DFT results

Task: estimate the RPBE//r2SCAN+rVV10 result for the reaction SbH3(g) → SbH2* + H* (dissociative adsorption; SbH2 goes to the Ge atom and H to the Si atom) at neighbouring atoms of two dimers in one row (bare Si and bare Ge) on clean Si(001)-(2×1) surface (2.36 nm² simulation cell) (remark: not checked against measurements; the adsorbed state is at another site).
Answer: adsorption energy before reaction (negative if bound) -0.40 eV

Task: estimate the HSE06-D3(BJ)//r2SCAN+rVV10 with a ωB97M-V cluster correction result for the reaction SiHCl3(g) → SiHCl2* + Cl* (dissociative adsorption) at two bonded surface atoms (bare Si and bare Si) on Si(110) surface with all other surface sites capped by H (1.25 nm² simulation cell) (remark: not checked against measurements).
Answer: adsorption energy before reaction (negative if bound) -0.50 eV and reaction energy (from the separated reactants to the product) -2.48 eV

Task: estimate the r2SCAN+rVV10 result for the ligand transfer F* + Hacac → acac* + HF, which hands acac to a top Hf atom (originally bonded to 5 F and 1 O) on F-covered amorphous HfO2 (6.7 F atoms/nm²) (in-plane supercell area: 1.19 nm2) (remark: not checked against measurements; one patch of a glass that a learned potential made; the surface is metastable, as it has a lower form).
Answer: adsorption energy before reaction (negative if bound) -1.64 eV, reaction energy (from the separated reactants to the adsorbed products, before desorption) -0.73 eV and reaction energy (from the separated reactants to the separated products, in the surface's lowest form found) -0.44 eV

Q: What does rev-vdW-DF2//r2SCAN+rVV10 give for the etch step (*O)3SiF + NH3(g) → (*O)2SiF(NH2) + *OH (NH3 breaking the Si-O back bond) on α-cristobalite SiO2(101) surface with 4.9 single silanols/nm² (lateral cell size: 1.63 nm²) (remark: not checked against measurements)?
A: The adsorption energy before reaction (negative if bound) is -0.79 eV, the reaction energy (from the separated reactants to the product) is 0.27 eV and the reaction energy (from the separated reactants to the product, at the best site found) is 0.16 eV.

Task: estimate the r2SCAN+rVV10 result for the reaction SiH2(g) + CH3* → CH2(SiH3)* (insertion in a surface bond) at a surface Si atom on otherwise H-covered (0001) surface of 4H-SiC (neighbouring Si atom carrying H, lateral cell area 0.98 nm²) (remark: not checked against measurements; a structure isn't fully relaxed).
Answer: adsorption energy before reaction (negative if bound) -0.35 eV and reaction energy (from the separated reactants to the product) -2.53 eV

Q: What does RPBE//r2SCAN+rVV10 give for the etch step HBr(g) → Br (on 2 La) + H (on 1 O) (HBr splitting its H-Br bond, starting over La and O) on bare (0001) surface of hexagonal La2O3 (in-plane supercell area: 1.20 nm2) (remark: not checked against measurements)?
A: The adsorption energy before reaction (negative if bound) is 0.05 eV and the reaction energy (from the separated reactants to the product) is -1.36 eV.

Task: estimate the ωB97M-V//r2SCAN+rVV10 result for the ligand transfer F* + SiCl2(CH3)2 → Cl* + SiFCl(CH3)2, which hands Cl to a top Ga atom (originally bonded to 5 F) on GaF3(01-12) surface at its five-coordinated site (in-plane supercell area: 2.01 nm2) (remark: not checked against measurements).
Answer: adsorption energy before reaction (negative if bound) -1.06 eV and reaction energy (from the separated reactants to the adsorbed products, before desorption) -1.64 eV

Q: What does HSE06-D3(BJ)//r2SCAN+rVV10 give for the reaction OH* + EtSH → SEt* + H2O (surface group's replacement) on hydroxylated (001) surface of anatase TiO2, bearing 4.7 terminal OH groups per square nanometre (1.28 nm² simulation cell) (remark: not checked against measurements)?
A: The adsorption energy before reaction (negative if bound) is -0.76 eV, the reaction energy (from the separated reactants to the separated products) is 0.18 eV, the reaction energy (from the separated reactants to the adsorbed products, before desorption) is -0.07 eV and the desorption energy of the gaseous product is 0.26 eV.